According to PBE+D3(BJ), Li3Ga2AlSO5 (space group P1, #1) (remark: doubtful: it includes the strain energy of another functional's geometry) has an energy of mixing from Li3Ga2AlO6 and Li3Ga2AlS6 in the C2/m structure of 91.59 meV/atom.